{"compound": "SnTe", "space_group": "Pnma", "system": "+1.8% shear strain between [010] and [001]", "method": "rev-vdW-DF2", "energy relative to the unstrained cell [meV/atom]": 1.263, "shear stress [GPa]": 0.699}
{"compound": "TaAu₂", "space_group": "Immm", "method": "PET-OMat-S (machine-learned potential)", "volume [Å³ per atom]": 17.5}
{"compound": "RhPS", "space_group": "Pmn2₁", "method": "DFT-r2SCAN", "volume [Å³ per atom]": 15.5}
{"compound": "MgSO", "space_group": "Imm2", "method": "DFT-HSE06", "density [g/cm³]": 2.745, "mean distance to the nearest neighbour [Å]": 1.791, "lattice constant a [Å]": 3.704, "lattice constant b [Å]": 5.482, "lattice constant c [Å]": 4.311, "mean distance from the Mg site to its 2 nearest neighbours [Å]": 2.031}
{"compound": "LaGeNbO₆", "space_group": "P3̄1c", "method": "DFT-PBEsol", "remark": "without LO-TO splitting", "highest zone-center phonon frequency [cm⁻¹]": 723}
{"compound": "Au₂MgGeS₄", "space_group": "Pmn2₁", "method": "DFT-r2SCAN", "formation energy [eV per atom]": -0.52}
{"compound": "ordered YAs₀.₅Sb₀.₅", "space_group": "P6₃/mmc", "method": "DFT-HSE06", "calculated band gap [eV]": 0.00}
{"compound": "Sc₄As₂SbSe", "space_group": "P2/m", "system": "+1.2% biaxial strain in the (001) plane", "method": "mBEEF", "calculated band gap [eV]": 0.00}
{"compound": "C₈H₄I₂O₂", "space_group": "C2/c", "method": "r²SCAN+D3(BJ)", "volume [Å³ per atom]": 14.7}
{"compound": "BaAu₂AlSn", "space_group": "P4/nmm", "system": "at 1 GPa", "method": "DFT-r2SCAN", "density of states within about 0.2 eV of the Fermi level [states/eV per atom]": 0.508}
{"compound": "CaNb2S6", "space_group": "C2/m", "system": "-1% uniaxial strain along [100]", "method": "DFT-HSE06", "lattice constant a [Å]": 11.80, "lattice constant b [Å]": 4.618, "lattice constant c [Å]": 8.834, "density [g/cm³]": 3.180, "mean distance to the nearest neighbour [Å]": 2.354, "shortest distance from Nb to its first shell of neighbours [Å]": 2.243}
{"compound": "fergusonite GdNbO₄", "system": "+2% biaxial strain in the (001) plane", "method": "PBEsol+U+SOC", "net magnetic moment [μB per atom]": 1.16}